Calculated properties

a-SiO2 surface with OH coverage of 4.1 nm⁻², etch step (*O)3SiF + CF4(g) → (*O)2SiF2 + *OCF3 (CF4 breaking the Si-O back bond), reacting Si: initial d(Si-F) = 1.58 Å, d(Si-O) = 1.60, 1.61, 1.63 Å, 1.63 Å bond broken, 1.45 nm² supercell / r2SCAN+rVV10 (remark: one patch of a glass that a learned potential made; one site of one small amorphous model; the reference surface relaxed to a lower form; the surface is metastable, as it has a lower form; charges from the smooth valence density) / Bader effective charge of the reacting O atom at the reaction's saddle point: -1.60 e / Bader effective charge of the reacting Si atom at the reaction's saddle point: 3.27 e / Bader effective charge of the reacting C atom at the reaction's saddle point: 2.67 e / Bader effective charge of the reacting F atom at the reaction's saddle point: -0.84 e